Q: What does HSE06 give for HgCs2F6 in P6_3mc?
A: The calculated E_gap is 2.62 eV.

Task: estimate the HSE06 result for CuTeSeCl in P2_1/c.
Answer: calculated E_gap 1.75 eV

Q: What does HSE06 give for CrI2 in C2/m?
A: The calculated E_gap is 2.44 eV.

Q: What does HSE06 give for Pd5YP in P4/mmm?
A: The calculated E_gap is 0.00 eV.